First-principles data

non-defect Ga-O bond near the interface of a-InGaZnO4 covered by a-Al2O3 (1.1 Å into the amorphous InGaZnO4 from interface 2, total charge 0, reaction: Ga-O + H2 → Ga-H + H-O) was studied in r2SCAN+rVV10 (remark: one path at one site in one model; may include a change elsewhere in the stack; the bonds that change differ from those named; not checked against measurements), where its energy of the initial state relative to the neutral site alone and H2 in the gas equals 1.20 eV, its energy of the transition state relative to the neutral site alone and H2 in the gas equals 1.81 eV and its energy of the final state relative to the neutral site alone and H2 in the gas equals 1.70 eV.

gaseous Cu(acac)(C2H4) (name: (acetylacetonato)(ethylene)copper) was studied in PBE0-D3(BJ)//ωB97X-D3(BJ) (remark: not checked against measurements), where its vertical ionization energy equals 7.97 eV and its adiabatic ionization energy equals 7.70 eV.

the reaction Mo(PhEt)2* + O* → Mo(cyclo[C(CHCH3)CHCHCHCHCH])(PhEt)* + OH* on Mo(111) (PhEt: ethylbenzene) was studied in RPBE//rev-vdW-DF2 (remark: a lower minimum lies just before the saddle), where its activation barrier from the separately adsorbed reactants equals 0.68 eV.

Within r2SCAN+rVV10, one Ne atom in a-SiO2 (at one cell's lowest site, centred 2.87 Å from the nearest atom of the undisturbed glass, closest contact Ne to O 2.88 Å, at rest) (remark: a learned potential made the glass) is found to have a harmonic wavenumber of the guest with the glass held still (highest mode) of 90 cm-1, a harmonic wavenumber of the guest with the glass held still (2nd highest mode) of 70 cm-1 and a harmonic wavenumber of the guest with the glass held still (3rd highest mode) of 30 cm-1.

Within PBEsol + Boltzmann transport with a constant mean free path, YZn3 in Pnma, No. 62 (r2SCAN structure, axes b < a < c) (remark: the same calculation in r2SCAN missed its lab check) is found to have an ordinary weak-field Hall coefficient at 295 K (negative if electron-like) (field along a) of 2.06 ×10⁻¹⁰ m³/C, an ordinary weak-field Hall coefficient at 295 K (negative if electron-like) (field along b) of 2.29 ×10⁻¹⁰ m³/C, an ordinary weak-field Hall coefficient at 295 K (negative if electron-like) (field along c) of 5.53 ×10⁻¹⁰ m³/C and an ordinary weak-field Hall coefficient at 295 K (negative if electron-like) (averaged over directions) of 3.29 ×10⁻¹⁰ m³/C.

Within ωB97M-V/C-PCM//B3LYP-D4, the aqueous cleavage of the Si-N bond of Si(NHSiH3)2(NH2)-NH2 (a cluster model of silicon nitride) by water (helped by H2PO4⁻) (3 further explicit waters, etchant at 1 mol/L, associative path) (remark: this method missed its lab check) is found to have a Gibbs energy of the third intermediate relative to the separated reactants (adduct, 25 °C) of 17.4 kJ/mol, a Gibbs energy of the fourth intermediate relative to the separated reactants (adduct, 25 °C) of -14.8 kJ/mol, a Gibbs energy of the fifth transition state relative to the separated reactants (Si-O breaks, 25 °C) of 37.5 kJ/mol, a Gibbs energy of the fifth intermediate relative to the separated reactants (adduct, 25 °C) of 11.7 kJ/mol, a Gibbs energy of the sixth transition state relative to the separated reactants (Si-N breaks, 25 °C) of 21.3 kJ/mol and a Gibbs energy of the product complex relative to the separated reactants (25 °C) of -39.5 kJ/mol.

A F-for-N substitution in wurtzite gallium nitride in P63mc, No. 186 (charge +2, no free-carrier scattering, averaged over directions) was studied in PBEsol (partly with r2SCAN force constants) + T-matrix and Boltzmann transport (remark: the same calculation in r2SCAN missed its lab check on dopants that give free carriers; the defect's scattering is probably a little low), where its threshold defect concentration (lowering the lattice thermal conductivity at 300 K by 10%) equals 5.8e+18 cm⁻³ and its threshold defect concentration (lowering the lattice thermal conductivity at 300 K by 50%) equals 1e+20 cm⁻³.

The reaction [C4H10O3P]* + Mo(PhEt)2 → [C4H10O3P]Mo(PhEt)* + PhEt (Mo(PhEt)2 = bis(ethylbenzene)molybdenum) at a full inhibitor layer of butylphosphonic acid (bound by BuPO3H2 → PC4H10O3* + ½ H2; 5.6 per nm²) on bare TiN(100) (1.78 nm² cell, gas at 10 Pa) was studied in transition-state theory on r2SCAN+rVV10 (remark: not checked against measurements; from a constrained structure, not a true saddle; the final products' energy is unknown; with estimated vibrations), where its log10 of the net rate per site in s⁻¹, ignoring competing reactions (150 °C) equals -98.3, its log10 of the net rate per site in s⁻¹, ignoring competing reactions (250 °C) equals -79.8 and its log10 of the net rate per site in s⁻¹, ignoring competing reactions (350 °C) equals -67.3.